| Compound | Symmetry | Functional | Temperature coefficient of resistance (TCR) at 300 K [% per K] | Electrical resistivity at 77 K [uOhm cm] | Resistivity of a 8 nm nanowire along the most favorable of the three axes at 300 K [uOhm cm] | Current-weighted MFP at 300 K [nm] | τ_Drude (300 K) [fs] | Electronic thermal conductivity from the Wiedemann–Franz law at 300 K [W/(m·K)] |
|---|---|---|---|---|---|---|---|---|
| SmRhGe | Pnma | r2SCAN meta-GGA | 0.35 | 14 | 74 | 3.2 | 7.3 | 9.9 |
| SrPt2Si | P6222 | r2SCAN meta-GGA | 0.36 | 11 | 89 | 4.4 | 10 | 12 |
| ScNiGe | Pnma | r2SCAN meta-GGA | 0.37 | 4.9 | 32 | 5.8 | 12 | 22 |
| TaW3 | P2/m | PBEsol with spin–orbit coupling | 0.37 | 0.62 | 12 | 27 | 27 | 160 |